Relaxed structures from a DFT study of Zn at the Σ13 (510)[001] symmetric tilt grain boundary in fcc Cu

They can include metastable forms and reference structures, such as a clean host or a free molecule. Learned potentials proposed many of the starting structures, and made any amorphous part.

A slab (Cu203Zn), relaxed in r2SCAN with the first 36 atoms held:
204
Lattice="10.727 0 0 0 9.1162 0 0 0 36.42" pbc="T T F"
Cu 0.897 6.409 17.013
Cu 4.473 6.409 17.013
Cu 8.048 6.409 17.013
Cu 2.685 8.138 17.146
Cu 6.261 8.138 17.146
Cu 9.836 8.138 17.146
Cu 0.897 0.931 17.391
Cu 4.473 0.931 17.391
Cu 8.048 0.931 17.391
Cu 2.685 2.721 17.74
Cu 6.261 2.721 17.74
Cu 9.836 2.721 17.74
Cu 2.685 0.624 18.911
Cu 6.261 0.624 18.911
Cu 9.836 0.624 18.911
Cu 0.897 4.307 18.859
Cu 4.473 4.307 18.859
Cu 8.048 4.307 18.859
Cu 2.685 6.146 18.915
Cu 6.261 6.146 18.915
Cu 9.836 6.146 18.915
Cu 0.897 7.982 18.912
Cu 4.473 7.982 18.912
Cu 8.048 7.982 18.912
Cu 2.685 2.747 20.052
Cu 6.261 2.747 20.052
Cu 9.836 2.747 20.052
Cu 0.897 0.942 20.418
Cu 4.473 0.942 20.418
Cu 8.048 0.942 20.418
Cu 2.685 8.139 20.676
Cu 6.261 8.139 20.676
Cu 9.836 8.139 20.676
Cu 0.897 6.412 20.809
Cu 4.473 6.412 20.809
Cu 8.048 6.412 20.809
Cu 0.904 8.664 6.48
Cu 4.487 8.659 6.481
Cu 8.048 8.659 6.481
Cu 2.702 1.244 6.79
Cu 9.833 1.243 6.79
Cu 6.268 1.251 6.792
Zn 0.904 3.008 7.01
Cu 4.484 2.986 7.108
Cu 8.052 2.987 7.107
Cu 2.702 4.737 7.426
Cu 6.267 4.727 7.428
Cu 9.834 4.737 7.426
Cu 0.904 6.477 7.711
Cu 4.487 6.476 7.715
Cu 8.048 6.476 7.715
Cu 2.696 8.198 8.06
Cu 6.267 8.203 8.068
Cu 9.839 8.197 8.06
Cu 0.904 0.889 8.482
Cu 4.483 0.894 8.484
Cu 8.053 0.894 8.484
Cu 2.697 2.659 8.819
Cu 6.268 2.658 8.822
Cu 9.838 2.659 8.819
Cu 0.905 4.418 9.137
Cu 4.483 4.412 9.14
Cu 8.053 4.412 9.14
Cu 2.695 6.15 9.476
Cu 6.268 6.149 9.478
Cu 9.84 6.149 9.476
Cu 0.904 7.891 9.839
Cu 4.482 7.894 9.844
Cu 8.054 7.893 9.844
Cu 2.693 0.536 10.208
Cu 6.268 0.535 10.217
Cu 9.843 0.536 10.208
Cu 0.904 2.304 10.563
Cu 4.481 2.301 10.576
Cu 8.053 2.301 10.575
Cu 2.692 4.047 10.909
Cu 6.267 4.047 10.916
Cu 9.843 4.047 10.909
Cu 0.903 5.785 11.244
Cu 4.48 5.784 11.245
Cu 8.054 5.783 11.244
Cu 2.69 7.536 11.583
Cu 6.267 7.534 11.587
Cu 9.843 7.535 11.583
Cu 0.902 0.186 11.954
Cu 4.477 0.185 11.956
Cu 8.055 0.185 11.957
Cu 2.688 1.947 12.33
Cu 6.265 1.946 12.336
Cu 9.842 1.947 12.33
Cu 0.901 3.7 12.681
Cu 4.475 3.7 12.684
Cu 8.054 3.7 12.684
Cu 2.688 5.442 13.006
Cu 6.265 5.442 13.01
Cu 9.841 5.442 13.006
Cu 0.901 7.18 13.335
Cu 4.476 7.178 13.335
Cu 8.053 7.179 13.335
Cu 2.687 8.923 13.688
Cu 6.263 8.922 13.687
Cu 9.84 8.923 13.688
Cu 0.9 1.591 14.066
Cu 4.474 1.591 14.066
Cu 8.053 1.591 14.066
Cu 2.687 3.384 14.447
Cu 6.264 3.384 14.447
Cu 9.839 3.384 14.447
Cu 0.899 5.127 14.799
Cu 4.474 5.126 14.8
Cu 8.052 5.127 14.8
Cu 2.687 6.802 15.111
Cu 6.262 6.803 15.112
Cu 9.838 6.802 15.112
Cu 0.898 8.531 15.427
Cu 4.475 8.531 15.427
Cu 8.049 8.531 15.427
Cu 2.686 1.219 15.745
Cu 6.262 1.22 15.745
Cu 9.837 1.219 15.746
Cu 0.898 3.086 16.152
Cu 4.473 3.086 16.151
Cu 8.049 3.086 16.152
Cu 2.684 4.819 16.668
Cu 6.26 4.819 16.666
Cu 9.836 4.819 16.668
Cu 2.685 4.826 21.164
Cu 6.26 4.825 21.164
Cu 9.836 4.826 21.163
Cu 0.898 3.093 21.658
Cu 4.473 3.093 21.658
Cu 8.049 3.093 21.658
Cu 2.685 1.237 22.055
Cu 6.261 1.237 22.055
Cu 9.836 1.237 22.055
Cu 0.898 8.54 22.383
Cu 4.473 8.541 22.383
Cu 8.049 8.541 22.383
Cu 2.685 6.806 22.715
Cu 6.261 6.807 22.715
Cu 9.836 6.807 22.714
Cu 0.897 5.13 23.021
Cu 4.473 5.13 23.022
Cu 8.048 5.13 23.022
Cu 2.686 3.392 23.365
Cu 6.261 3.392 23.366
Cu 9.837 3.392 23.365
Cu 0.898 1.601 23.742
Cu 4.474 1.601 23.742
Cu 8.05 1.601 23.742
Cu 2.687 8.937 24.113
Cu 6.263 8.937 24.113
Cu 9.838 8.937 24.114
Cu 0.899 7.186 24.481
Cu 4.475 7.186 24.481
Cu 8.051 7.186 24.481
Cu 2.687 5.441 24.823
Cu 6.263 5.441 24.823
Cu 9.839 5.441 24.823
Cu 0.9 3.707 25.14
Cu 4.476 3.707 25.141
Cu 8.052 3.707 25.14
Cu 2.689 1.966 25.477
Cu 6.264 1.966 25.478
Cu 9.84 1.966 25.477
Cu 0.9 0.203 25.847
Cu 4.476 0.203 25.847
Cu 8.051 0.204 25.847
Cu 2.689 7.544 26.221
Cu 6.264 7.544 26.221
Cu 9.84 7.544 26.221
Cu 0.9 5.791 26.584
Cu 4.476 5.791 26.584
Cu 8.052 5.791 26.584
Cu 2.688 4.057 26.93
Cu 6.264 4.057 26.93
Cu 9.84 4.057 26.93
Cu 0.901 2.325 27.255
Cu 4.476 2.325 27.255
Cu 8.053 2.325 27.255
Cu 2.688 0.57 27.581
Cu 6.263 0.57 27.581
Cu 9.839 0.57 27.581
Cu 0.9 7.915 27.937
Cu 4.476 7.915 27.937
Cu 8.052 7.915 27.936
Cu 2.687 6.099 28.366
Cu 6.263 6.099 28.366
Cu 9.838 6.099 28.366
Cu 0.899 4.376 28.703
Cu 4.475 4.376 28.703
Cu 8.051 4.376 28.703
Cu 2.688 2.634 28.972
Cu 6.264 2.634 28.972
Cu 9.839 2.634 28.972
Cu 0.9 0.898 29.289
Cu 4.476 0.898 29.29
Cu 8.051 0.898 29.29
Cu 2.688 8.278 29.616
Cu 6.263 8.278 29.616
Cu 9.839 8.278 29.616
Cu 0.899 6.572 29.941
Cu 4.475 6.571 29.941
Cu 8.051 6.571 29.941
